- monoclinic hafnium oxide (space group P2$_1$/c), substitutional Hg impurity at the Hf site, net spin 1 μB at charge -1 and 0 μB at charge -2: HSE06 hybrid DFT (remark: the host also self-traps holes; such values missed their lab check) emission FWHM at 0 K for hole capture in charge state -2 0.41 eV